Sc2Ga4O9 (10-10) in P-3c1 was studied in DFT (r2SCAN), where its surface energy γ equals 1.32 J/m^2. Within DFT (r2SCAN), HfZr2P (210) in P4_2/n is found to have a surface energy γ of 2.01 J/m^2. Within hybrid DFT (HSE06), Mg3CdIn8S16 in P2/m is found to have a calculated energy band gap of 1.65 eV. Ba3Bi3O8 in P-1 was studied in r²SCAN+U, where its K_0 equals 74 GPa. Within r²SCAN+U, the neutral Si vacancy in Ca7Mn8Si17O48 in P1 is found to have a change in net spin moment caused by a single vacancy of 0.29 μB. TiFeCo2 in P4/mmm was studied in DFT (r2SCAN), where its E_form equals -0.30 eV atom⁻¹. CuGeSiP3 in Cc was studied in DFT (r2SCAN), where its total magnetic moment per atom equals 0.00 μB per atom. Sr2BiRhO5 in Pnma was studied in hybrid DFT (HSE06), where its calculated energy band gap equals 0.79 eV. WMoB8 in P-6m2 was studied in DFT (r2SCAN), where its calculated energy band gap equals 0.00 eV. Ca2NiCu2 in Immm was studied in DFT (r2SCAN), where its calculated energy band gap equals 0.00 eV. Within DFT (r2SCAN), MnCo2NiAl4 in R-3m is found to have a K_0 of 160 GPa. The (121) surface of LaOsO3 in Pnma was studied in DFT (r2SCAN) (remark: perhaps lowered by a distortion), where its surface energy γ equals 1.18 J/m^2. Within HSE06+D3, Cs2KNa4SbTe2 in I4/mmm is found to have a calculated energy band gap of 2.00 eV. Within DFT (r2SCAN), half-Heusler VNiSb is found to have a density of 7.61 g/cc, a decomposition energy (negative if stable) of 36 meV/atom, a crystal binding energy relative to isolated atoms of 4.18 eV atom⁻¹ and a N(E_F) of 0.59 per eV per atom. The neutral O vacancy in MgZr2O5 in Cmcm was studied in DFT (r2SCAN), where its change in net spin moment caused by a single vacancy equals 0.00 μB. PdPtBi2Sb2 (100) in P2_1 (slab: large) was studied in DFT (r2SCAN), where its hydrogen adsorption energy calculated with the r²SCAN functional equals 0.03 eV, its energy of adsorption of OOH (r²SCAN meta-GGA) equals 3.89 eV and its r2SCAN adsorption energy of H relative to that of OOH equals -3.86 eV. Within DFT-PBEsol, La2Ni2In in Cmmm is found to have an E_form of -0.44 eV atom⁻¹. The (11-20) surface of SnSi2N4 in R-3 was studied in DFT (r2SCAN), where its valence band maximum below the vacuum level equals 5.59 eV. Mg3HgB6O13 in R3m was studied in DFT (r2SCAN), where its E_form equals -2.54 eV atom⁻¹. The (01-11) surface of Al3TaN4 in P3m1 was studied in DFT (r2SCAN), where its surface energy γ equals 2.03 J/m^2. Within r²SCAN+rVV10, NaCuReCl6 in P2_1 is found to have a maximum local moment m_max of 1.72 μB, a J_s of 0.00 T and a min(E_non-FM) − E_FM of -10 meV per magnetic atom. Zr5CTe3 in C2/m was studied in DFT (r2SCAN), where its shear modulus μ equals 40 GPa and its Young's modulus (Y) equals 102 GPa. Within r²SCAN+rVV10, the (132) surface of BiS2 in Cmc21 is found to have a surface energy γ of 0.49 J/m^2. Cs3Sc6O4N4 (001) in P2_1/m was studied in r²SCAN+rVV10, where its surface energy γ equals 0.07 J/m^2. Within r²SCAN+rVV10, MgAlB4 (10-13) in P6/mmm is found to have a work function of 4.00 eV. Within DFT (r2SCAN), In2AsP in I-42d is found to have a V/N of 27.1 Å^3/atom. Sc2HfGe3 in Cmcm was studied in DFT (r2SCAN), where its K_0 equals 109 GPa. Within HSE06, as a correction to r²SCAN, the (001) surface of Ca3WO6 in P21/c (remark: from the mean of two faces 0.9 eV apart; about 1.6 eV less on a face of like energy) is found to have a HSE06 electron affinity of 1.76 eV and a HSE06 ionisation potential (IP) of 6.52 eV. As2Se2S in C2/m was studied in r²SCAN+D4, where its K_0 equals 26 GPa. Ba4Ti6O13N in I4/mmm was studied in DFT (r2SCAN), where its total magnetic moment per atom equals 0.00 μB per atom. La3GdW6O23F in P1 was studied in DFT (r2SCAN), where its E_form equals -2.84 eV atom⁻¹. Within DFT (r2SCAN), WTcIr2 in Cmcm is found to have a density of 19.14 g/cc, a decomposition energy (negative if stable) of -50 meV/atom, a crystal binding energy relative to isolated atoms of 7.50 eV atom⁻¹ and a N(E_F) of 0.49 per eV per atom.